With PBEsol, we obtain for Ni4SiGe3 [Pm] ((100) plane strained biaxially by +3%) a longest distance from Ge to its first shell of neighbours of 2.833 Å and a strain normal to the (100) plane of -2.995 %.

Calculations on Ni5Ge3 [C2/c] (-2% biaxial strain in the (100) plane) with PBEsol yield a longest distance from Ge to its first shell of neighbours of 2.628 Å and a strain normal to the (100) plane of 2.069 %.

With PBE, we obtain for SnGe2Se3 [C2/m] (under an applied pressure of 1.5 GPa) a longest distance from Ge to its first shell of neighbours of 2.901 Å and a change in volume of -2.739 %.

With r²SCAN, we obtain for RuGe2 [Cmce] ((001) plane strained biaxially by +1%) a longest distance from Ge to its first shell of neighbours of 3.091 Å and a strain normal to the (001) plane of -1.363 %.

Calculations on Pt4GeSi3 [Pm] (-1% [100] uniaxial strain) with PBEsol yield a longest distance from Ge to its first shell of neighbours of 2.901 Å and a mean transverse strain of 0.336 %.

With PBEsol, we obtain for Zn2GeSiN4 [Pc] ((001) plane strained biaxially by +0.75%) a longest distance from Ge to its first shell of neighbours of 1.875 Å and a strain normal to the (001) plane of -0.514 %.

Calculations on Sn5Ge [Cm] (+3.6% biaxial strain in the (010) plane) with PBEsol yield a longest distance from Ge to its first shell of neighbours of 2.760 Å and a strain normal to the (010) plane of -3.454 %.

Calculations on NiPt3GeSi3 [Pm] (+1% [100] uniaxial strain) with PBEsol yield a longest distance from Ge to its first shell of neighbours of 2.788 Å and a mean transverse strain of -0.356 %.

Calculations on NiPdGe2 [Pmn2_1] (-2.4% [010] uniaxial strain) with PBEsol yield a longest distance from Ge to its first shell of neighbours of 2.877 Å and a mean transverse strain of 0.954 %.

With PBE, we obtain for Ge2SiN4 [P2_1/m] (+1% [001] uniaxial strain) a longest distance from Ge to its first shell of neighbours of 1.876 Å and a mean transverse strain of -0.277 %.

With PBEsol, we obtain for GeSi2O6 [C2] ((001) plane strained biaxially by -2%) a longest distance from Ge to its first shell of neighbours of 1.743 Å and a strain normal to the (001) plane of 0.712 %.

Calculations on GeSi3O8 [C2/m] (+2% [001] uniaxial strain) with PBEsol yield a longest distance from Ge to its first shell of neighbours of 1.918 Å and a mean transverse strain of -0.590 %.